{"formula": "cubic MnIrCoGe", "sg": "F-43m", "case": "external pressure of 3 GPa", "xc": "HSE", "remark": "without LO-TO splitting", "ω_max(Γ) [cm⁻¹]": 268}
{"formula": "monoclinic Li2In2Se3Te", "sg": "C2", "case": "lattice parameters set to Li2Ga2Se3Te values", "xc": "GGA-PBEsol", "static relative permittivity": 9.6}
{"formula": "hcp Ag", "case": "(11-20) biaxial strain, ε = +2%", "xc": "r²SCAN", "DOS near E_F (about ±0.2 eV) [states/eV per atom]": 0.266, "average electron speed at the Fermi level [10⁵ m/s]": 14.44, "strain-induced change in total energy [meV atom⁻¹]": 6.506, "direction-averaged in-plane stress σ_ip (positive for tension) [GPa]": 3.234}
{"formula": "rhombohedral Ni3SeO5", "sg": "R3", "xc": "r2SCAN+rVV10", "remark": "doubtful: the run may have ended in a false, metastable or unconverged electronic or spin state", "maximum local spin moment [Bohr magnetons]": 0.550}
{"formula": "cubic Rb2PtBr6", "sg": "Fm-3m", "case": "lattice parameters set to Rb2PtCl6 values", "xc": "DD-r2SCANH", "calculated VBM–CBM gap [eV]": 2.61}
{"formula": "tetragonal Ti2Rh", "sg": "I4/mmm", "xc": "HSE", "remark": "without LO-TO splitting", "ω_max(Γ) [cm⁻¹]": 372}
{"formula": "triclinic CdHg5S2Se4", "sg": "P1", "case": "(001) biaxial strain, ε = +1%", "xc": "r²SCAN", "strain-induced change in total energy [meV atom⁻¹]": 1.233, "direction-averaged in-plane stress σ_ip (positive for tension) [GPa]": 0.712}
{"formula": "orthorhombic Cd4HgSe2Te3", "sg": "Imm2", "xc": "Stillinger-Weber (force field)", "volume per atom [Å³/atom]": 31.3}
{"formula": "monoclinic ScInSe2O6F2", "sg": "Pm", "xc": "r²SCAN", "mean bond length between the In site and its 7 nearest neighbours [Å]": 2.183}
{"formula": "trigonal InAl2NP2", "sg": "P3m1", "xc": "GGA-PBEsol", "volume per atom [Å³/atom]": 18.6}
{"formula": "monoclinic InTaSe4", "sg": "P2/c", "xc": "HISS+SOC", "remark": "doubtful", "calculated VBM–CBM gap [eV]": 0.46}
{"formula": "cubic ordered Cd0.75Hg0.25Se", "sg": "Pm-3m", "xc": "HSE03", "DOS near E_F (about ±0.4 eV) [states/eV per atom]": 0.163, "highest Γ-point phonon frequency of the simulation cell [cm⁻¹]": 153.0}